formula  symmetry  case  theory  remark  result
Mg2Zn2S3Se  Pm, no. 6  +0.8% strain applied along the [010] axis  r²SCAN-L  -  energy difference ΔE with respect to the unstrained lattice 0.153 meV atom⁻¹; uniaxial normal stress (compression negative) 0.511 GPa
BeHgS2  P-4m2, no. 115  -  PBEsol  doubtful  direction-averaged optical dielectric constant 7.834; direction-averaged n(0) 2.799
TaPt8  I4/mmm, no. 139  +1.6% strain applied along the [100] axis  PET-OMat-S (machine-learned potential)  -  lowest ω_opt(Γ) (< 0 if imaginary) 82.44 cm^-1
InSnF5  Immm, no. 71  -0.75% (001) biaxial strain  r2SCAN  without LO-TO splitting  highest-frequency Γ mode without LO–TO splitting 577 cm^-1
SrCa3S4  P4/mmm, no. 123  +1.5% strain applied along the [110] axis  vdW-DF2  -  lowest ω_opt(Γ) (< 0 if imaginary) 71.44 cm^-1
LaInSe3  P21/m, no. 11  -  PBEsol  -  m_e* 0.86 m0
HfTi2Fe3Al6  Imm2, no. 44  -  MACE-MPA-0 (machine-learned potential)  -  enthalpy of formation -0.28 eV atom⁻¹
germanium selenide (GeSe)  P3m1, no. 156  fixed GeS cell  rVV10  -  lowest ω_opt(Γ) (< 0 if imaginary) 174.9 cm^-1